HISS run on Nb2CuCS2 [P3m1] finished: density of states within about 0.4 eV of the Fermi energy = 0.191 states/eV per atom
DFT-HSE06 run on tetragonal MgNi4P2 [P42/mnm, #136], P_Ni× defect, cell size N_atoms = 28 finished: density of states within about 0.4 eV of the Fermi energy = 0.350 states/eV per atom